We ran HSE on a Si vacancy near the interface of SiO2 on Si(001) (model 3) (4.9 Å into the Si from interface 1, at a site bonded to 4 Si) (remark: one site in one model; a broken-symmetry spin state) and found that its net spin moment, q = 0 is 0.00 μB, its minimum Si–Si distance across the vacancy (q = 0) is 2.69 Å and its largest atomic Hirshfeld spin population, on Si, charge state 0 is 0.43 μB.

When an O vacancy near the interface of HfO2/SiO2 on Si(001) (model 2) (in amorphous HfO2, 3.7 Å away from interface 3, which is the second interface between SiO2 and HfO2, with 3 bonds to Hf) is calculated with HSE (remark: one site in one model), the net spin moment, q = +2 is 0.00 μB and the minimum Hf–Hf distance across the vacancy (q = +2) is 3.75 Å.

When interstitial hydrogen near the 4H-SiC(1-100)/SiO2 interface (1.8 Å into the 4H-SiC from interface 2, bonded to 1 Si at charge +1, bonded to 1 Si at charge -1) is calculated with HSE (remark: one site in one model; involves a charge that breaks a bond of the interface's own; the defect moves or rebonds away from this site), the net spin moment, q = 0 is 1 μB, the H–Si bond length, the shortest bond of the H atom, in charge state 0 is 1.440 Å, the intrinsic atomic orbital (IAO) partial charge of H in charge state 0 is -0.14 e and the largest atomic Hirshfeld spin population, on C, charge state 0 is 0.56 μB.

We ran HSE on near-interfacial V_O defect with one N atom added, a-Al2O3 on a-InGa3Zn2O8 (in the amorphous Al2O3, 0.7 Å away from interface 1) (remark: one site in one model; the passivant doesn't stay bonded at the defect) and found that its net spin moment, q = +5 is 0.00 μB, its N–O bond length, the shortest bond of the N atom, in charge state +5 is 1.180 Å and its intrinsic atomic orbital (IAO) partial charge of N in charge state +5 is 0.38 e.

We ran HSE on a normal Si–Si bond plus 2 extra F atoms near the interface of SiO2 with Si0.75Ge0.25(001) pseudomorphically strained to Si (within Si0.75Ge0.25, 1.6 Å from interface no. 1) (remark: one site in one model; its depth differs with its charge) and found that its net spin moment, q = 0 is 0.00 μB.

When an Al vacancy near the heterointerface of Al0.5Ga0.5N grown pseudomorphically on GaN(0001) (d = 6.0 Å into Al0.5Ga0.5N from interface 2, (000-1) N-face of GaN abutting Al0.5Ga0.5N, NN: 4 N) is calculated with HSE (remark: one site in one model), the net spin moment, q = -3 is 0.00 μB and the minimum N–N distance across the vacancy (q = -3) is 3.54 Å.

When an O vacancy with added H near the interface of orthorhombic Hf0.5Zr0.5O2(100) on amorphous SiO2 (1.8 Å into the orthorhombic Hf0.5Zr0.5O2 from interface 1) is calculated with HSE (remark: one site in one model), the net spin moment, q = 0 is 1 μB, the H–Hf bond length, the shortest bond of the H atom, in charge state 0 is 2.058 Å, the intrinsic atomic orbital (IAO) partial charge of H in charge state 0 is -0.35 e and the largest atomic Hirshfeld spin population, on Zr, charge state 0 is 0.60 μB.

We ran HSE on a Ge vacancy near the SiO2 interface with fully relaxed (001)-oriented Si0.25Ge0.75 (2.1 Å from interface 2 on the Si0.25Ge0.75 side, at a site with 2 Ge and 2 Si nearest neighbours) (remark: one site in one model) and found that its net spin moment, q = +1 is 1 μB, its shortest Si-Ge distance across the vacancy in charge state +1 is 2.54 Å and its largest atomic Hirshfeld spin population, on Ge, charge state +1 is 0.43 μB.

We ran HSE on interstitial B inside the layer in free-standing monolayer InSe (remark: the same atoms are lower as another defect; such sites, shapes and spins missed their lab check) and found that its net magnetic moment from spin at q = 0 is 1 μB, its d(B–Se) to the nearest neighbour at q = 0 is 2.01 Å, its Bader charge of the B atom in charge state 0 is -0.23 e, its net magnetic moment from spin at q = -1 is 0.0 μB, its d(B–Se) to the nearest neighbour at q = -1 is 2.07 Å and its Bader charge of the B atom in charge state -1 is -0.37 e.

When O-vacancy defect near the interface of an amorphous Y2O3 film on amorphous SiO2 (2-coordinated site (all Si) in amorphous SiO2, 3.0 Å away from interface 1) is calculated with HSE (remark: one site in one model), the net spin moment, q = 0 is 0.00 μB and the minimum Si–Si distance across the vacancy (q = 0) is 2.36 Å.

We ran HSE on an O vacancy near the interface of orthorhombic HfO2(100) on amorphous SiO2 (0.3 Å into the orthorhombic HfO2 from interface 2, at a site bonded to 2 Hf + 1 Si) (remark: one site in one model; the defect moves or rebonds away from this site) and found that its net spin moment, q = +2 is 0.00 μB and its shortest Si-Hf distance across the vacancy in charge state +2 is 2.98 Å.

We ran HSE on an In vacancy near the heterointerface of In0.5Ga0.5As grown pseudomorphically on InP(001) (In0.5Ga0.5As side of interface 1, depth 8.1 Å, 4 As first neighbours) (remark: one site in one model) and found that its net spin moment, q = -2 is 1 μB, its minimum As–As distance across the vacancy (q = -2) is 3.52 Å and its largest atomic Hirshfeld spin population, on As, charge state -2 is 0.52 μB.